## SrLa2Ga4 (Immm)
r²SCAN results
4p orbital population per Ga atom (occupied states): 2.4
barycentre of the filled part of the Ga 4p band referenced to the Fermi energy: -1.79 eV